With r2SCAN and r2SCAN+rVV10, we obtain for PtSn3S8 in R-3m a highest LO frequency of the IR-active modes of 343 1/cm.

Calculations on NiMgLa2O6 in R-3 with r2SCAN+U yield a mean onsite force constant of the lanthanum atoms of 174 N/m, a mean onsite force constant of the magnesium atoms of 203 N/m, a mean onsite force constant of the nickel atoms of 585 N/m and a mean onsite force constant of the oxygen atoms of 186 N/m.

With r²SCAN, we obtain for orthorhombic InLaO3 an rms displacement of O along the a axis at 298 K of 0.089 Å, a √⟨u_b²⟩ of O at 298 K of 0.095 Å and an O c-axis RMS displacement at 298 K of 0.089 Å.

With r²SCAN, we obtain for CuCaP2O7 in P2_1/c (for T = 300 K) an a-axis lattice thermal conductivity of a single 100 nm grain of 2.0 W m⁻¹ K⁻¹, a lattice contribution to the thermal conductivity along b within one grain of size 100 nm of 2.6 W m⁻¹ K⁻¹ and an intragrain lattice thermal conductivity along c for a grain size of 100 nm of 2.3 W m⁻¹ K⁻¹.

Calculations on BiMgSr2P in Cmc2_1 with r²SCAN yield a NLO coefficient d_powder of 13.0 pm/V, a largest nonlinear optical coefficient d with fundamental and second harmonic polarised in the same direction of 19.5 pm/V and a Miller coefficient of 0.031 pm/V.

Calculations on La3NTe3 in C2/m with r2SCAN+rVV10 and r2SCAN yield a strongest infrared line wavenumber of 389 1/cm, an integrated intensity of the strongest infrared absorption band of 1797 km/mol, a summed IR intensity ΣI_IR of 6074 km/mol and a highest LO frequency of the IR-active modes of 503 1/cm.

In experiments on Ta5Si3 (I4/mcm), the resistivity is 108 μΩ cm. With r²SCAN, we obtain for tetragonal Ta5Si3 an electrical resistivity along the a axis at 300 K of 24 μΩ cm and a c-axis resistivity at 300 K of 22 μΩ cm.

With r²SCAN, we obtain for orthorhombic perovskite TaNaO3 in Pnma (remark: without LO-TO splitting) a maximum zone-center phonon frequency (no LO-TO splitting) of 948 1/cm.

Calculations on Mg2RhIrO8 in Cmmm (at 300 K) with r²SCAN yield a phonon frequency at 50% of cumulative κ_lat (grain size 100 nm) of 126 1/cm and a phonon frequency at 90% of cumulative κ_lat (grain size 100 nm) of 246 1/cm.

Calculations on K2PrCl5 in Pnma (at 300 K) with r2SCAN+rVV10 yield an a-axis lattice thermal conductivity of a single 100 nm grain of 0.61 W m⁻¹ K⁻¹, a lattice contribution to the thermal conductivity along b within one grain of size 100 nm of 0.88 W m⁻¹ K⁻¹ and an intragrain lattice thermal conductivity along c for a grain size of 100 nm of 0.63 W m⁻¹ K⁻¹.

With r²SCAN, we obtain for C16H14K2N6O5 in C2 a NLO coefficient d_powder of 0.46 pm/V, a largest nonlinear optical coefficient d with fundamental and second harmonic polarised in the same direction of 0.73 pm/V and a Miller coefficient of 0.098 pm/V.

With r2SCAN+SOC, we obtain for SnHgCu2Te2S2 in C2 (remark: The undoped crystal's own electrons and holes change the coefficient by 10 μV/K or more up to 10¹⁹ per cm³ at 300 K, up to 10²⁰ at 600 K and up to 10²⁰ at 900 K, and the second set's often at heavier doping and lower temperature too. Those values, of which some even have their sign reversed, hang on the gap, and on giving electrons and holes the same relaxation time. r2SCAN usually makes a gap too narrow. HSE06 gives these bands a gap of 0.51 eV) a 300 K thermoelectric power (TEP) without doping of -88 μV K⁻¹, a 600 K thermoelectric power (TEP) without doping of -100 μV K⁻¹ and a 900 K thermoelectric power (TEP) without doping of -88 μV K⁻¹.